DFT results

Crystal  Space group  Theory  Result
monoclinic BiGeTe₃  C2/m  r²SCAN+rVV10  sunlight absorbed by an opaque piece 38 %; daylight through a 10 nm film 10 %; width of hyperbolic range 0.00 eV; mean interband ε2 from 800 to 2500 nm 23
Ca2PtB10  Pbam  r2SCAN  sunlight absorbed by an opaque piece 61 %; daylight through a 10 nm film 30 %; width of hyperbolic range 0.00 eV; mean interband ε2 from 800 to 2500 nm 2.6
LaPtBi  P63mc  r²SCAN+rVV10  sunlight absorbed by an opaque piece 49 %; daylight through a 10 nm film 23 %; width of hyperbolic range 0.00 eV; mean interband ε2 from 800 to 2500 nm 19
rhombohedral Pb₂BaAs₂  R3̄m  r²SCAN+rVV10  sunlight absorbed by an opaque piece 56 %; daylight through a 10 nm film 25 %; width of hyperbolic range 0.00 eV; mean interband ε2 from 800 to 2500 nm 3.4
La6SbAs5  C2/m  r²SCAN+rVV10  sunlight absorbed by an opaque piece 64 %; daylight through a 10 nm film 46 %; width of hyperbolic range 0.00 eV; mean interband ε2 from 800 to 2500 nm 9.7
cubic Ti₄PdS₈  F4̄3m  r2SCAN  sunlight absorbed by an opaque piece 60 %; daylight through a 10 nm film 40 %; mean interband ε2 from 800 to 2500 nm 16
E-phase NiTiSi  -  r2SCAN  sunlight absorbed by an opaque piece 44 %; daylight through a 10 nm film 21 %; width of hyperbolic range 0.00 eV; mean interband ε2 from 800 to 2500 nm 41
LaCoC  P21/c  r2SCAN  sunlight absorbed by an opaque piece 48 %; daylight through a 10 nm film 21 %; width of hyperbolic range 0.00 eV; mean interband ε2 from 800 to 2500 nm 26
orthorhombic NiGeSe  Pca2₁  r2SCAN  sunlight absorbed by an opaque piece 45 %; daylight through a 10 nm film 13 %; width of hyperbolic range 0.00 eV; mean interband ε2 from 800 to 2500 nm 17
trigonal SrBa₃Te₂O₉  P3̄m1  r2SCAN  sunlight absorbed by an opaque piece 79 %; daylight through a 10 nm film 90 %; width of hyperbolic range 0.00 eV; mean interband ε2 from 800 to 2500 nm 6.5
orthorhombic Bi₂ZnSr₂  Ibam  r²SCAN+rVV10  sunlight absorbed by an opaque piece 59 %; daylight through a 10 nm film 28 %; width of hyperbolic range 0.00 eV; mean interband ε2 from 800 to 2500 nm 2.0
YRhP  P-6m2  r2SCAN  sunlight absorbed by an opaque piece 42 %; daylight through a 10 nm film 38 %; width of hyperbolic range 0.13 eV; mean interband ε2 from 800 to 2500 nm 21
rhombohedral Fe₃Mg₃O₈  R3̄m  r²SCAN+U  sunlight absorbed by an opaque piece 83 %; daylight through a 10 nm film 89 %; width of hyperbolic range 0.24 eV; mean interband ε2 from 800 to 2500 nm 2.2
EuAs2O6  P-31m  r2SCAN  sunlight absorbed by an opaque piece 90 %; daylight through a 10 nm film 98 %; width of hyperbolic range 0.00 eV; mean interband ε2 from 800 to 2500 nm 2.5
tetragonal PtCoSr₂N  P4/mmm  r2SCAN  sunlight absorbed by an opaque piece 54 %; daylight through a 10 nm film 31 %; width of hyperbolic range 0.00 eV; mean interband ε2 from 800 to 2500 nm 18
Na3BaYb2BiSb2  Amm2  r²SCAN+rVV10  sunlight absorbed by an opaque piece 66 %; daylight through a 10 nm film 37 %; width of hyperbolic range 0.00 eV; mean interband ε2 from 800 to 2500 nm 3.5
TiRuRhGa  F-43m  r2SCAN  sunlight absorbed by an opaque piece 46 %; daylight through a 10 nm film 18 %; mean interband ε2 from 800 to 2500 nm 22
monoclinic SrYb₂(PO₄)₂·2H₂O  C2/m  r2SCAN  sunlight absorbed by an opaque piece 92 %; daylight through a 10 nm film 92 %; width of hyperbolic range 0.00 eV; mean interband ε2 from 800 to 2500 nm 1.1
trigonal Ti₄HfSe₁₀  P3̄m1  r²SCAN+rVV10  sunlight absorbed by an opaque piece 59 %; daylight through a 10 nm film 43 %; width of hyperbolic range 0.00 eV; mean interband ε2 from 800 to 2500 nm 12
monoclinic Sn₅TeS₄  C2/m  r²SCAN+rVV10  sunlight absorbed by an opaque piece 44 %; daylight through a 10 nm film 12 %; width of hyperbolic range 0.00 eV; mean interband ε2 from 800 to 2500 nm 17
hexagonal Au₂La₃Sb₃  P6₃/mmc  r²SCAN+rVV10  sunlight absorbed by an opaque piece 53 %; daylight through a 10 nm film 28 %; width of hyperbolic range 0.00 eV; mean interband ε2 from 800 to 2500 nm 15
stannite-type CZTSe  -  r2SCAN  sunlight absorbed by an opaque piece 72 %; daylight through a 10 nm film 61 %; width of hyperbolic range 0.00 eV; mean interband ε2 from 800 to 2500 nm 5.3
triclinic TlCsSb  P1̄  r²SCAN+rVV10  sunlight absorbed by an opaque piece 64 %; daylight through a 10 nm film 45 %; width of hyperbolic range 0.00 eV; mean interband ε2 from 800 to 2500 nm 7.2
orthorhombic TaAgSe₃  Cmcm  r2SCAN  sunlight absorbed by an opaque piece 62 %; daylight through a 10 nm film 37 %; width of hyperbolic range 0.00 eV; mean interband ε2 from 800 to 2500 nm 3.8
Hg2SeS  P-4m2  r²SCAN+rVV10  sunlight absorbed by an opaque piece 71 %; daylight through a 10 nm film 52 %; width of hyperbolic range 0.00 eV; mean interband ε2 from 800 to 2500 nm 4.0
rhombohedral Y₂CO  R3̄m  r2SCAN  sunlight absorbed by an opaque piece 70 %; daylight through a 10 nm film 52 %; width of hyperbolic range 0.00 eV; mean interband ε2 from 800 to 2500 nm 7.8
pyrite-type PtSb2  Pa-3  r2SCAN  sunlight absorbed by an opaque piece 45 %; daylight through a 10 nm film 11 %; mean interband ε2 from 800 to 2500 nm 14
AgAuIn2Se4  I-42m  r²SCAN+rVV10  sunlight absorbed by an opaque piece 73 %; daylight through a 10 nm film 61 %; width of hyperbolic range 0.00 eV; mean interband ε2 from 800 to 2500 nm 3.6
tetragonal GaLaCa₂O  P4/mmm  r2SCAN  sunlight absorbed by an opaque piece 55 %; daylight through a 10 nm film 32 %; width of hyperbolic range 0.00 eV; mean interband ε2 from 800 to 2500 nm 18
monoclinic Sn₂CaBa₂  C2/m  r2SCAN  sunlight absorbed by an opaque piece 57 %; daylight through a 10 nm film 26 %; width of hyperbolic range 0.00 eV; mean interband ε2 from 800 to 2500 nm 8.9
monoclinic AuAgBa₄I₂  P2/m  r²SCAN+rVV10  sunlight absorbed by an opaque piece 59 %; daylight through a 10 nm film 72 %; width of hyperbolic range 0.25 eV; mean interband ε2 from 800 to 2500 nm 16
hexagonal SnZnSr  P6₃/mmc  r2SCAN  sunlight absorbed by an opaque piece 49 %; daylight through a 10 nm film 23 %; width of hyperbolic range 0.00 eV; mean interband ε2 from 800 to 2500 nm 11